- MoV2N3 (No. 71): PBE density 7.192 g/cm³, mean distance to the nearest neighbour 2.066 Å, lattice constant a 2.937 Å, lattice constant b 4.197 Å, lattice constant c 8.985 Å, mean distance from the V site to its 6 nearest neighbours 2.077 Å
- WN2 (P-6m2), -1% uniaxial strain along [1-100]: PBE (remark: without LO-TO splitting) top optical phonon 1061 cm⁻¹
- B2AsSb (P-4m2): PBE lowest optical phonon at the zone centre (negative if imaginary) 156.0 cm⁻¹
- GaBP2 (No. 156): HSE06@PBE calculated smallest direct gap 1.847 eV
- ordered Sn0.25Ge0.75Se (No. 6), uniaxially strained by -2.4% along [010]: rev-vdW-DF2 (remark: doubtful) mean electron mass 0.39 electron masses
- BN, sheet: PBE0@PBE calculated smallest direct gap 6.848 eV
- ordered CdTe0.75Se0.25 (No. 215), biaxially strained by -1% in the (111) plane: PBE calculated smallest direct gap 0.475 eV
- Hg13Fe (No. 12): r2SCAN calculated band gap 0.00 eV
- InBAsSb (No. 156): PBE (remark: doubtful) elastic constant C44 29.83 GPa, Poisson's ratio (Hill average) 0.246, Vickers hardness (empirical estimate) 5.706 GPa, longitudinal speed of sound in a polycrystal 4.459 km/s, transverse speed of sound in a polycrystal 2.588 km/s, elastic Debye temperature 297.6 K
- Mn4Li12SO11 (No. 38): HSE06 (remark: not the ground state) calculated band gap 1.53 eV
- Ni2LuGe2 (No. 139): PBE density 9.156 g/cm³, mean distance to the nearest neighbour 2.499 Å, lattice constant a 4.031 Å, lattice constant c 9.770 Å, mean distance from the Lu site to its 16 nearest neighbours 3.138 Å
- Bi4PO4Cl (No. 12), biaxially strained by -3% in the (001) plane: PBE volume 18.7 Å³ per atom